According to PBEsol ΔSCF on r²SCAN geometries, Se on Si's site next to Se on Si's site in diamond cubic Si in Fd-3m (charge 0, atom: Se with 3 Si at 2.41 to 2.42 Å, part of the defect) (remark: such values missed their lab check, which had only other elements; one k-point can split like atoms by about 0.3 eV; less sure, as charge may have moved towards the hole) has a ΔEB(Se 3d) relative to Se_Si (q = 0) of -0.50 eV.
According to DD-PBE0, an O vacancy in amorphous In-Ga-Zn oxide (In:Ga:Zn = 2:1:1) (171-atom sample no. 3, Fermi level at the conduction band minimum, against ½O2) (remark: a learned potential made the glass; not checked against measurements) has an E_f + Em (lowest formation energy, long-range migration barrier), q = +2 of 3.82 eV.